Fr2Tl3I5 in C2/m by r2SCAN meta-GGA → volume per atom 51.6 Å^3/atom
Sr3SeTe2 in Immm by HSE06 hybrid DFT → volume per atom 35.3 Å^3/atom